crystal & space group & functional & volume [Å³ per atom] \\
\hline
monoclinic magnesium metaborate (MgB2O4) & C2/c, no. 15 & r2SCAN meta-GGA & 8 \\